ZrBaN2, (100)-oriented slab, ca. 10 Å thick
functional: GGA-PBEsol
CBM depth below vacuum: 1.41 eV

bcc Fe (space group Im-3m, #229), substitutional Al, sublattice concentration 1/32
functional: MACE-MPA-0 (machine-learned potential)
substitution energy E_sub: -0.79 eV